Computed values

| formula | symmetry | functional | B_0 [GPa] |
|---|---|---|---|
| LiAg2Cu2 | No. 63 | PET-MAD-S 1.6 (machine-learned potential) | 82 |